DFT results

With r2SCAN meta-GGA, we obtain for the (111) surface of Cu3SiO4 in I-42m (ending in O over O) a work function of 7.12 eV. Calculations on the (101) face of tetragonal ZrNi₂Si₂ in No. 139 (terminated by a half layer of Zr over Ni) with r2SCAN meta-GGA yield a work function of 3.84 eV.